the (100) ZnCo2Y2 surface in Immm (4.0 Å thick layer) was studied in DFT (r2SCAN), where its mean distance to the closest neighbouring atom equals 2.430 Å, its vertical distance between the film's topmost and bottommost nuclei equals 2.660 Å and its shortest nearest-neighbor distance equals 2.213 Å. Within hybrid DFT (HSE06), the (101) CaRbF3 surface in P4/mbm (14.5 Å thick layer) is found to have a mean distance to the closest neighbouring atom of 2.310 Å, a vertical distance between the film's topmost and bottommost nuclei of 15.46 Å and a shortest nearest-neighbor distance of 2.058 Å. the (100) Ni2CoMn surface in I4/mmm (5.2 Å thick layer) was studied in DFT (PBEsol), where its mean distance to the closest neighbouring atom equals 2.430 Å, its vertical distance between the film's topmost and bottommost nuclei equals 3.604 Å and its shortest nearest-neighbor distance equals 2.398 Å. Within DFT (PBEsol), a (001) film of ZrTi3Nb3 (about 15 Å thick (on the ordered crystal's own axes), with Hf for the outermost Zr) is found to have a mean distance to the closest neighbouring atom of 2.718 Å, a distance between the outermost atomic planes of 13.67 Å and a substituent–host nearest-neighbor distance in the film of 2.785 Å. The (110) surface of VWSn in I4/mmm (8.9 Å film) was studied in DFT (PBEsol), where its mean distance to the closest neighbouring atom equals 2.608 Å, its vertical distance between the film's topmost and bottommost nuclei equals 7.382 Å and its shortest nearest-neighbor distance equals 2.526 Å. Within DFT (r2SCAN), the (11-20) Ti3HfC2N2 surface in R3m (7.7 Å thick layer) is found to have a mean distance to the closest neighbouring atom of 2.066 Å, a vertical distance between the film's topmost and bottommost nuclei of 6.374 Å and a shortest nearest-neighbor distance of 1.962 Å. the (11-20) Al4AgCo2Ir surface in R-3m (4.2 Å thick layer) was studied in DFT (r2SCAN), where its mean distance to the closest neighbouring atom equals 2.514 Å, its vertical distance between the film's topmost and bottommost nuclei equals 2.410 Å and its shortest nearest-neighbor distance equals 2.472 Å. Within hybrid DFT (HSE06), the (11-20) Pb2SrTe3 surface in P-3m1 (4.6 Å thick layer) is found to have a mean distance to the closest neighbouring atom of 3.031 Å, a vertical distance between the film's topmost and bottommost nuclei of 2.380 Å and a shortest nearest-neighbor distance of 2.987 Å. Within hybrid DFT (HSE06), the (001) BiLi9Sb2 surface in Immm (6.9 Å thick layer) is found to have a mean distance to the closest neighbouring atom of 2.718 Å, a vertical distance between the film's topmost and bottommost nuclei of 4.793 Å and a shortest nearest-neighbor distance of 2.675 Å. the (10-10) Au2U surface in P6/mmm (8.3 Å thick layer) was studied in DFT (PBEsol) (remark: not the ground state), where its mean distance to the closest neighbouring atom equals 2.824 Å, its vertical distance between the film's topmost and bottommost nuclei equals 6.935 Å and its shortest nearest-neighbor distance equals 2.746 Å. Within DFT (r2SCAN), the (11-20) surface of Sr2CuGa in R3m (4.3 Å film) is found to have a mean distance to the closest neighbouring atom of 2.722 Å, a vertical distance between the film's topmost and bottommost nuclei of 2.301 Å and a shortest nearest-neighbor distance of 2.388 Å. β-quartz GeO2 in P6222 was studied in DFT (PBEsol) (remark: doubtful), where its mean distance to the closest neighbouring atom equals 1.736 Å, its length of lattice vector c equals 5.897 Å and its mean interatomic distance between germanium and its 4 nearest neighbouring atoms equals 1.736 Å. Within DFT (r2SCAN), the (001) RhCa2N2 surface in I4/mmm (18.4 Å thick layer) is found to have a mean distance to the closest neighbouring atom of 2.102 Å, a vertical distance between the film's topmost and bottommost nuclei of 16.02 Å and a shortest nearest-neighbor distance of 1.851 Å. Within DFT (r2SCAN), the (100) Al2AuTi3 surface in Cmmm (5.8 Å thick layer) is found to have a mean distance to the closest neighbouring atom of 2.718 Å, a vertical distance between the film's topmost and bottommost nuclei of 3.916 Å and a shortest nearest-neighbor distance of 2.676 Å. Within DFT (r2SCAN), the (110) surface of TiWCr2N2 in P4mm (4.1 Å film) is found to have a mean distance to the closest neighbouring atom of 2.018 Å, a vertical distance between the film's topmost and bottommost nuclei of 2.345 Å and a shortest nearest-neighbor distance of 1.977 Å. Within DFT (r2SCAN), the (110) GaIr2W surface in P4/mmm (8.0 Å thick layer) is found to have a mean distance to the closest neighbouring atom of 2.571 Å, a vertical distance between the film's topmost and bottommost nuclei of 6.857 Å and a shortest nearest-neighbor distance of 2.491 Å.